First-principles data

r2SCAN run on hexagonal InP (space group P6₃mc), wurtzite, uniaxial tension along [21̄1̄0], all other stress components relaxed finished: transverse strain (along [0001], at 1% tensile strain) = -0.2 %, transverse strain (along [0001], at 2.5% tensile strain) = -0.4 %, transverse strain (along [0001], at 5% tensile strain) = -0.9 %, transverse strain (along [0001], at 7.5% tensile strain) = -1.3 %, transverse strain (along [0001], at 10% tensile strain) = -1.9 %, transverse strain (along [0001], at 12.5% tensile strain) = -2.4 %
r2SCAN run on Mo (space group Im-3m), ordered alloy with Nb on 1 of 16 Mo sites, neutral Mo15Nb cell of symmetry Pm-3m, in tension along [100], other stresses relaxed finished: transverse strain (perpendicular to the load and to [010], at 15% tensile strain) = -4.1 %, transverse strain (perpendicular to the load and to [010], at 17.5% tensile strain) = -5.0 %